Calculated properties

Task: estimate the DFT (r2SCAN) result for LaFe₂SiB (space group I4mm, #107).
Answer: EFG tensor eigenvalue Vzz for Si -0.40 ×10²¹ V/m², (Vxx − Vyy)/Vzz at the Si site 0.00, EFG tensor eigenvalue Vzz for B 1.50 ×10²¹ V/m², (Vxx − Vyy)/Vzz at the B site 0.00, magnitude of CQ(B) 1.47 MHz and maximum boron nuclear quadrupole resonance (NQR) frequency 0.737 MHz